First-principles data

## CoGe2 (Fm-3m)
DFT (LDA) results
E_form: -0.1 eV per atom

## Ti₃CN₂ (I4/mmm, tetragonal)
DFT-PBEsol results
E_form: -1.6 eV per atom

## ordered Ta₀.₅Nb₀.₅Co₃ (Fm-3m, cubic)
DFT-PBEsol results
E_form: -0.2 eV per atom

## Ag2HgSnS4 (I-42m)
optB88-vdW results
E_form: -0.3 eV per atom

## CdCN2 (R-3m)
RPA@r2SCAN results
E_form: 0.1 eV per atom

## AlCuSSe (I2₁2₁2₁, orthorhombic)
SG4 results
E_form: -0.6 eV per atom

## Rb₄H₄TeSSe₂ (Cm, monoclinic)
DFT-PBEsol results
E_form: -0.7 eV per atom

## ScSbO₄ (I4₁/a, tetragonal)
hybrid DFT (HSE06) results
E_form: -2.3 eV per atom

## SrSbS2Cl (C2/m)
WC results
remark: doubtful: it includes the strain energy of another functional's geometry
E_form: -1.3 eV per atom

## AlZnSiN₃ (P2₁, monoclinic)
PET-MAD-S 1.6 (machine-learned potential) results
E_form: -1.2 eV per atom

## ZnSnS₂ (C2, monoclinic)
PBEsol+SOC results
remark: doubtful: it includes the strain energy of another functional's geometry
E_form: -0.5 eV per atom

## AuNb₂ (P4/nmm, tetragonal)
hybrid DFT (HSE06) results
E_form: -0.1 eV per atom